Computed values

| Formula | Space group | System | Method | γ$_{surf}$ [J/m2] |
|---|---|---|---|---|
| La$_{3}$YO(100) surface | No. 221 | - | r2SCAN+rVV10 | 1.01 |
| Mg$_{7}$Pt$_{2}$Au$_{2}$(001) surface | No. 44 | - | r²SCAN | 1.01 |
| LiMgCuAl(331) surface | No. 216 | - | r²SCAN | 0.90 |
| Pd5PbSi | P4/mmm | (113) surface | r²SCAN | 1.41 |
| Rb3GdBr6 | C2 | (001) surface | r2SCAN+rVV10 | 0.14 |
| Zr$_{3}$InC(011) surface | No. 63 | - | r²SCAN | 1.70 |
| La$_{2}$IrCu$_{3}$(02$\bar{2}$1) surface | No. 166 | - | r²SCAN | 0.92 |
| Ag$_{8}$Mg$_{15}$HgGa$_{8}$Te$_{32}$(100) surface | No. 82 | - | r²SCAN | 0.83 |